| Compound | System | Theory | Remark | Result |
|---|---|---|---|---|
| amorphous In-Ga-O with In:Ga = 1:1 | O atom (bonded to 2 In and 1 Ga; 2.57 Å from the defect) at interstitial H (charge -1; as a hydroxyl; nearest metals Ga at 2.5 Å, In at 2.5 Å, In at 2.7 Å, In at 2.7 Å and In at 2.8 Å) | r2SCAN | such values missed their lab check; a learned potential made the glass; it may ionize in a larger cell; metals trap two of the electrons, and in HSE06 such forms are almost never as stable as charge +1; includes a lasting rearrangement of the glass | ¹⁷O C_Q 5.00 MHz; quadrupole asymmetry parameter η 0.15 |
| non-crystalline In–Ga–Zn oxide with [In]:[Ga]:[Zn] = 4:2:3 | O atom (bonded to 4 Zn; 2.75 Å from the defect) at an O vacancy with one H 3.7 Å away (charge -1; as H on metal; the missing O was bonded to 1 In, 1 Ga and 2 Zn; the metals nearest to the vacant site are Zn at 1.6 Å, In at 2.0 Å, In at 2.2 Å, Zn at 2.3 Å and Ga at 3.0 Å) | LAK on r2SCAN geometries | such values missed their lab check; a learned potential made the glass; it may ionize in a larger cell; metals trap two of the electrons, and in HSE06 such forms are almost never as stable as charge +1 | ¹⁷O C_Q 0.40 MHz |
| amorphous In-Ga-O with In:Ga = 1:2 | O atom (bonded to 2 In and 1 Ga; to 1 In and 2 Ga without the defect; 2.37 Å from the defect) at an O vacancy (charge +2; the missing O was bonded to 2 In and 1 Ga; nearest metals Ga at 2.1 Å, In at 2.2 Å, In at 2.4 Å, Ga at 2.9 Å and Ga at 3.4 Å) | HSE06 on r2SCAN geometries | such values missed their lab check; a learned potential made the glass | ¹⁷O C_Q 6.21 MHz |
| amorphous In-Zn-O with In:Zn = 2:1 | O atom (bonded to 3 In and 1 Zn; 3.10 Å from the defect) at interstitial H (charge -1; as H on metal; nearest metals Zn at 2.0 Å, In at 2.0 Å, Zn at 2.0 Å, Zn at 2.3 Å and Zn at 3.1 Å) | r2SCAN | such values missed their lab check; a learned potential made the glass; it may ionize in a larger cell; usually not the lowest form at this charge | ¹⁷O C_Q 1.71 MHz; quadrupole asymmetry parameter η 0.78 |